Calculated properties

MgZnO2 (Pmc21) with Al on 12.5% of the Zn sites (2.6×10²¹ cm⁻³) (ordered alloy, periodic array of neutral dopants, at the undoped r2SCAN lattice, no spin-orbit coupling) was studied in TASK on r²SCAN geometries (remark: the same calculation in HSE06 missed its lab check), where its optical effective mass along a (undoped host with as many electrons in rigid bands) equals 0.585 m_e, its optical effective mass along b (undoped host with as many electrons in rigid bands) equals 0.621 m_e and its optical effective mass along c (undoped host with as many electrons in rigid bands) equals 0.593 m_e.